Calculated properties

Within r2SCAN meta-GGA, zinc interstitial in amorphous GeO2 (charge state q = +1, lowest-energy site per supercell, averaged over supercells) (remark: this method missed its lab check; a learned potential made the glass; charge or spin leaves the guest in some cells) is found to have a distance from Zn to its nearest atom of 1.92 Å.